{"compound": "orthorhombic In2NiZr", "space_group": "Cmcm, No. 63", "method": "r2SCAN", "reflectance at 450 nm [%]": 46, "reflectance at 550 nm [%]": 47, "reflectance at 633 nm [%]": 53, "reflectance at 650 nm [%]": 52}
{"compound": "rhombohedral Cr3Al2CoS8", "space_group": "R3m, No. 160", "method": "r2SCAN shifted to the HSE06 gap", "zero-frequency electronic refractive index": 3.00, "clamped-ion dielectric permittivity ε(∞)": 9.02, "589 nm refractive index": 3.20, "birefringence in the long-wavelength limit": 0.129, "birefringence at a wavelength of 589 nm": 0.083, "photon energy at which the direct absorption coefficient reaches 1 μm⁻¹ [eV]": 1.44}
{"compound": "tetragonal V4SrCs2O12", "space_group": "P4/mmm, No. 123", "method": "HSE06", "calculated band gap Eg [eV]": 4.2}
{"compound": "monoclinic GaAu6Y", "space_group": "C2/m, No. 12", "method": "r2SCAN", "electronic density of states N(EF) with SO coupling [per eV per atom]": 0.29}
{"compound": "Y3Rh9Sn3As2", "space_group": "P-62m", "method": "r2SCAN", "magnitude of the As quadrupole coupling constant [MHz]": 19.9, "highest zero-field quadrupole resonance frequency of the As nuclei [MHz]": 9.94}
{"compound": "triclinic RuSrF6", "space_group": "P-1, No. 2", "method": "r2SCAN", "electron band mass [m_0]": 7.00}
{"compound": "tetragonal ScCuLi2O4", "space_group": "I-4m2, No. 119", "method": "r2SCAN shifted to the HSE06 gap", "calculated onset energy in excess of the band gap Eg [eV]": 0.00, "photon energy at which the direct absorption coefficient reaches 10 μm⁻¹ [eV]": 1.95, "ideal PCE at 0.5 μm absorber thickness (direct transitions only) [%]": 25.9}
{"compound": "tetragonal Cu5PtPd2", "space_group": "I4/mmm, No. 139", "method": "r2SCAN", "reflectance at 450 nm [%]": 57, "reflectance at 550 nm [%]": 62, "reflectance at 633 nm [%]": 66, "reflectance at 650 nm [%]": 67}
{"compound": "monoclinic Ag2CeBa2S5", "space_group": "C2/m, No. 12", "method": "r2SCAN+rVV10", "energy above the convex hull [meV atom⁻¹]": 0.0, "cohesion energy [eV per atom]": 4.75, "mass density [g/cc]": 5.21}
{"compound": "Cs2PbMnCl6", "space_group": "Fm-3m", "method": "r2SCAN+U+rVV10", "minimum manganese–chlorine bond distance d_min [Å]": 2.52, "minimum lead–chlorine bond distance d_min [Å]": 2.83, "minimum cesium–chlorine bond distance d_min [Å]": 3.78}
{"compound": "orthorhombic Ag4Sr3Ge4", "space_group": "Immm, No. 71", "method": "r2SCAN", "average interband contribution to Im(ε) in the 800–2500 nm range": 22}
{"compound": "monoclinic V2NiO6", "space_group": "C2/c, No. 15", "method": "HSE06", "calculated band gap Eg [eV]": 3.9}
{"compound": "Fe3Ni4Pt4", "space_group": "Immm", "method": "r2SCAN", "ΔEf [eV per atom]": -0.2}
{"compound": "orthorhombic Cr5WV6", "space_group": "Cmmm, No. 65", "method": "r2SCAN", "net spin moment [μB per atom]": 0.2}
{"compound": "monoclinic Cm4TiO4Se4", "space_group": "C2/m, No. 12", "method": "r2SCAN", "calculated band gap Eg [eV]": 0.6}
{"compound": "monoclinic SrNi2(PO4)2·2H2O", "space_group": "C2/m, No. 12", "method": "r2SCAN+U", "average spin moment per Ni atom including induced moments [Bohr magnetons]": 2}
{"compound": "orthorhombic MnBi3O6", "space_group": "Cmc21, No. 36", "method": "r2SCAN+U", "electron effective mass along c [m_0]": 2.2, "electron effective mass along [100] [m_0]": 2.8, "electron effective mass along [010] [m_0]": 4.0}
{"compound": "orthorhombic PtHfSc", "space_group": "Pnma, No. 62", "method": "r2SCAN", "DOS at EF [per eV per atom]": 0.55}
{"compound": "orthorhombic OsURbO6", "space_group": "Imma, No. 74", "method": "r2SCAN", "4p orbital population per Rb atom (occupied states)": 6.0, "Rb 4p-band center vs. VBM (occupied states) [eV]": -10.80, "6d orbital population per U atom (occupied states)": 1.7, "U 6d-band center vs. VBM (occupied states) [eV]": -4.67, "5f orbital population per U atom (occupied states)": 2.5, "U 5f-band center vs. VBM (occupied states) [eV]": -3.18}
{"compound": "Mg5CuGa4", "space_group": "P4/mmm", "method": "r2SCAN", "spectral extent of optical hyperbolicity [eV]": 0.00, "average interband contribution to Im(ε) in the 800–2500 nm range": 45}
{"compound": "trigonal Cr2BiTlO8", "space_group": "P-3, No. 147", "method": "r2SCAN", "calculated dE_g^dir/d ln V [eV]": 2.16, "bulk modulus of elasticity [GPa]": 13.8}
{"compound": "triclinic V2O3F2", "space_group": "P-1, No. 2", "method": "r2SCAN+U", "energy above the convex hull [meV atom⁻¹]": 45, "mass density [g/cc]": 4.16}
{"compound": "tetragonal Pt4PdFeP", "space_group": "P4/mmm, No. 123", "method": "r2SCAN", "electronic density of states N(EF) with SO coupling [per eV per atom]": 0.26}
{"compound": "Hf2Ir2Au", "space_group": "P4/mbm", "method": "r2SCAN", "bare Drude plasma energy [eV]": 4.13, "smallest principal value of unscreened ħω_p [eV]": 3.64, "ħω of the lowest plasmon [eV]": 13.12, "solar absorptance at zero transmittance [%]": 42, "visible light transmittance of a 10 nm film [%]": 24, "spectral extent of optical hyperbolicity [eV]": 0.00}